Calculated properties

crystal & space group & system & theory & a-axis length [angstrom] & unit-cell edge length c [angstrom] & crystallographic density D_x [g cm⁻³] & average nearest-neighbor distance [angstrom] & d_min(Y–first shell) [angstrom] & maximum distance from Y to its first-shell neighbors [angstrom] \\
\hline
AuIr3Y4 & P4/mmm & at 3 GPa & r2SCAN & 3.371 & 14.26 & 11.57 & 2.946 & 2.915 & 3.447 \\